First-principles data

According to r²SCAN, Ca2MgAu2 (P4/mbm) has a G of 20.6 GPa, a Young's modulus of 54.7 GPa, a Poisson's ratio ν of 0.33, a crystal density of 6.76 g cm⁻³, an inverse volume compressibility of 52.7 GPa and a universal elastic anisotropy (A$_{U}$) of 0.77.
According to r²SCAN, Sr2BiIn3O8 (R3m) has a G of 28.2 GPa, a Young's modulus of 77.2 GPa, a Poisson's ratio ν of 0.37, a crystal density of 6.35 g cm⁻³, an inverse volume compressibility of 97.6 GPa and a universal elastic anisotropy (A$_{U}$) of 0.83.
According to r²SCAN, ScHf2Pt9 (P4/mmm) has a G of 109 GPa, a Young's modulus of 285 GPa, a Poisson's ratio ν of 0.30, a crystal density of 18.7 g cm⁻³, an inverse volume compressibility of 240 GPa and a universal elastic anisotropy (A$_{U}$) of 0.36.